First-principles data

Be on B's site next to a vacancy of N in h-BN in P63/mmc (at the measured lattice, charge -1, spin 1/2, about C2v symmetry, nucleus: B with 2 N at 1.47 to 1.52 Å, with the most spin, mean of 2 alike) was studied in HSE06, where its ¹¹B quadrupolar coupling constant C$_{Q}$ equals 1.89 MHz, its quadrupole asymmetry parameter equals 0.66, its Voronoi spin population of the atom equals 0.292 electrons, its site-projected net spin of s character (PAW sphere) equals 0.008 electrons and its l = 1 component of the spin population in the atom's PAW sphere equals 0.121 electrons.